Simulation summary

## ZrO2 in the polar orthorhombic Pca2_1 phase, coherently strained (001) film, -1% biaxial, single ferroelectric domain, 1-axis long, 3-axis parallel to the fluorite-referenced polarization
DFT (PBEsol) results
remark: not checked against measurements
effective thin-film piezoelectric coefficient d33,f (substrate-clamped, along the surface normal): -3.27 pm/V

## wurtzite AlN co-doped with Mg (16.7% of cation sites) and Zr (16.7% of cation sites), (0001) film, -3% epitaxial strain, one Al32Mg8Zr8N48 SQS supercell, single-domain state
DFT (r2SCAN) results
remark: the same calculation in r2SCAN+rVV10 missed its lab check
effective thin-film piezoelectric coefficient d33,f (substrate-clamped, along the surface normal): 4.90 pm/V

## HfO2:Y (Pca2₁, 6.25% cation-site substitution, 1.56% of O sites vacant for charge balance), biaxially strained (+1%) (111) film, one Hf30Y2O63 special quasi-random supercell, monodomain state, direction 1 the long axis and direction 3 the polar axis, with P measured from fluorite
DFT (r2SCAN) results
remark: not checked against measurements
effective thin-film piezoelectric coefficient d33,f (substrate-clamped, along the surface normal): -1.28 pm/V

## polar orthorhombic (Pca21) ZrO2 with Ga on 6.25% of the cation sites and compensating vacancies on 1.56% of the O sites, (111) film at +1% biaxial strain, one quasi-random Zr30Ga2O63 cell, single domain, axis 1 the long one and 3 along the polarization as counted from fluorite
DFT (LDA) results
remark: not checked against measurements
effective thin-film piezoelectric coefficient d33,f (substrate-clamped, along the surface normal): 0.27 pm/V

## wurtzite GaN co-doped with Mg (16.7% of cation sites) and Hf (16.7% of cation sites), (0001) film, +2% epitaxial strain, one Ga32Mg8Hf8N48 SQS supercell, single-domain state
DFT (LDA) results
remark: the same calculation in r2SCAN+rVV10 missed its lab check
effective thin-film piezoelectric coefficient d33,f (substrate-clamped, along the surface normal): 12.15 pm/V

## HfO2:Sc (Pca2₁, 6.25% cation-site substitution, 1.56% of O sites vacant for charge balance), biaxially strained (+3%) (111) film, one Hf30Sc2O63 special quasi-random supercell, monodomain state, direction 1 the long axis and direction 3 the polar axis, with P measured from fluorite
r²SCAN+rVV10 results
remark: not checked against measurements; functionals disagree widely
effective thin-film piezoelectric coefficient d33,f (substrate-clamped, along the surface normal): 1.66 pm/V

## wurtzite GaN with In on 33.3% of the cation sites, (0001) film at 0% biaxial strain, one quasi-random Ga32In16N48 cell, single domain
r²SCAN+rVV10 results
remark: this method missed its lab check
effective thin-film piezoelectric coefficient d33,f (substrate-clamped, along the surface normal): 2.99 pm/V

## wurtzite AlN co-doped with Zn (8.33% of cation sites) and Si (8.33% of cation sites), (0001) film, +1% epitaxial strain, one Al40Zn4Si4N48 SQS supercell, single-domain state
DFT (PBEsol) results
remark: the same calculation in r2SCAN+rVV10 missed its lab check
effective thin-film piezoelectric coefficient d33,f (substrate-clamped, along the surface normal): 5.18 pm/V